Computed values

Cd₃AsI₃ in Pm, no. 6
functional: DD-r2SCANH
calculated maximum bandgap in the neighbourhood of the Fermi energy: 2.343 eV
calculated HOMO-LUMO gap: 2.343 eV

high-pressure clinoenstatite (MgSiO3) in C2/c, C substituting for Si, 1 in 8
functional: DD-RSH-CAM
calculated maximum bandgap in the neighbourhood of the Fermi energy: 9.248 eV
calculated HOMO-LUMO gap: 9.248 eV
observed: undoped MgSiO3 (enstatite, Pbca): band gap = 8.8 eV (300 K, normal-incidence specular reflectance)

(001) LiUN₂ surface in I4₁/amd, no. 141, 16.5 Å film
functional: HSE
remark: doubtful
calculated E_gap: 1.6 eV

wadsleyite (Mg₂SiO₄)
functional: DD-r2SCANH
calculated maximum bandgap in the neighbourhood of the Fermi energy: 8.754 eV
calculated HOMO-LUMO gap: 8.754 eV
observed: Mg2SiO4 (forsterite, Pnma): optical gap = 7.5 eV (single crystal, onset of absorption, possibly excitonic, band gap may be higher, optical transmission)

SnTeS₄ in Pmn2₁, no. 31, point defect Bi_Te, 1 in 4
functional: SevenNet-0+D3(BJ) (machine-learned potential)
substitutional energy: -0.8 eV

Ge₁₀SiC in Cm, no. 8, neutral point defect v_Ge (site 2 of 10), 36-atom cell, from the pure elements
functional: PET-MAD-S 1.6 (machine-learned potential)
E_f: 2.5 eV

In2GaAl2As5 in Imm2
functional: HSE
ΔH_f: -0.5 eV/atom

Ta₆TiC₇ in R3̄m, no. 166
functional: LAK
remark: doubtful: it includes the strain energy of another functional's geometry
ΔH_f: -0.7 eV/atom

La₃CrAlS₇ in P6₃, no. 173, neutral point defect Sᵢ, 24-atom cell, from the pure elements
functional: r²SCAN
remark: doubtful: the cells may differ in a second way, such as a distortion that only some of them made, so their differences needn't come from the stated change
E_f: 1.4 eV

ordered Si₀.₅Sn₀.₃₇₅Ge₀.₁₂₅ in P4̄3m, no. 215, point defect As_Ge, 1 in 4
functional: GGA-PBEsol
electronic density of states near the Fermi level (within about 0.4 eV): 0.179 states/eV per atom

In₃N₂P in P3m1, no. 156, neutral point defect v_In (site 6 of 6), 36-atom cell, from the pure elements
functional: DFT-LDA
remark: doubtful: it includes the strain energy of another functional's geometry
E_f: 4.9 eV

KMnSbCl₆ in P312, no. 149, neutral point defect Hᵢ, 27-atom cell, from the pure elements
functional: r²SCAN
E_f: 1.6 eV

LaYIrGa in Amm2
functional: GGA-PBEsol
atomic volume: 23 Å³/atom

Nb₂Co₃Cu in R3̄m, no. 166, neutral point defect v_Cu, 24-atom cell
functional: HISS
remark: doubtful: the cells may be in different spin or electronic states, so their differences needn't come from the stated change
electronic density of states near the Fermi level (within about 0.4 eV): 0.438 states/eV per atom
total spin moment m_s of the cell: 30.66 μ_B

L12 NbRu₃, point defect Co_Nb, 1 in 8
functional: HSE
electronic density of states near the Fermi level (within about 0.4 eV): 0.756 states/eV per atom
spin polarization near the Fermi level: -8.39 %
highest spin magnetic moment among all atomic sites: 2.141 μ_B

AlBNP in R3m, Zn substituting for Al, 1 in 13
functional: r2SCAN+D3(BJ)
lattice parameter a: 3.149 angstrom
lattice parameter c: 15.91 angstrom
average nearest-neighbor distance at the 3-coordinate dopant site: 2.043 angstrom
relative change in volume per atom: 0.235 %